When triclinic AgAlGeSe3S (P1) is calculated with DFT (PBEsol), the mean electronic relative permittivity is 8.278 and the long-wavelength refractive index (mean over directions) is 2.877.
We ran DFT-LDA on rhombohedral thallium hexafluoroantimonate (R-3) and found that its mean electronic relative permittivity is 2.542, its long-wavelength refractive index (mean over directions) is 1.595 and its birefringence (extraordinary less ordinary index) is 0.021.
We ran r2SCAN meta-GGA on triclinic InB4PSb2As2 (P1) and found that its mean electronic relative permittivity is 12.66 and its long-wavelength refractive index (mean over directions) is 3.558.
When BaCa2ZnO4 (Cmmm) is calculated with DFT (PBEsol), the mean electronic relative permittivity is 4.544 and the long-wavelength refractive index (mean over directions) is 2.132.